Within SOGGA, tetragonal Hf3Cu5 (P4/mmm, tetragonal) is found to have a density of electronic states g(E) within roughly 0.4 eV on either side of the Fermi level of 0.571 states/eV per atom.
The neutral V_Nb defect (next to 4 C and 2 N) in monoclinic Hf4Nb2C3N3 (P2/m, monoclinic) (simulation box of 24 atoms) was studied in LDA, where its density of electronic states g(E) within roughly 0.4 eV on either side of the Fermi level equals 0.222 states/eV per atom.
The (100) surface of NbAs2 (C2/m) (16.3 Å film) was studied in PET-OMat-S (machine-learned potential), where its γ_surf equals 1.15 J/m².
Within LAK, beta-platinic oxide(001) surface (Pnnm, orthorhombic) (film thickness 7.9 Å) (remark: doubtful: it includes the strain energy of another functional's geometry) is found to have a γ_surf of 2.57 J/m².